PBE predicts that Sr$_2$ScNbO$_6$ (space group P4/mmm) has a theoretical energy band gap of 0.67 eV.
r2SCAN gives MgGeO3 (space group Cm) (+1% uniaxial strain along [100]) (remark: doubtful) a hole effective mass (harmonic mean over directions) of 3.986 m0.
PBE gives VAl$_3$O$_6$ (space group R3) a ΔE$_f$ of -2.77 eV per atom.
PBEsol gives SnCS₄ (space group C2/m, monoclinic) (remark: doubtful) a CBM effective mass of 0.69 m0.
r2SCAN gives Os$_3$NiSb$_3$As$_5$ (space group Pm) (biaxial ε$_∥$ = -1%, (001) plane) (remark: doubtful) an average DOS within approximately ±0.4 eV of the Fermi level of 0.250 states/eV per atom.
r2SCAN predicts that MgZn2S3 (space group Cc) has an average volume per atom of 20.5 Å^3/atom.
RPBE gives ScGeSbTe4 (space group I-4m2) an average volume per atom of 32.1 Å^3/atom.
r2SCAN+rVV10 predicts that InAl$_2$Bi$_3$ (space group P3m1) has an average volume per atom of 26.1 Å^3/atom.